Computed values

At the MS2 level, AlGaPSb in No. 25 ((010) in-plane biaxial strain of +2%) shows a calculated direct band gap of 0.433 eV.

According to evGW@r2SCAN, Ruddlesden-Popper ZrBa$_{2}$O$_{4}$ has a calculated direct band gap of 5.520 eV.

According to DD-PBE0, CdMgSi$_{2}$As$_{4}$ in No. 82 has a calculated direct band gap of 1.717 eV.

At the DD-r2SCANH+SOC level, NaBiTe2 in R-3m shows a calculated direct band gap of 0.997 eV.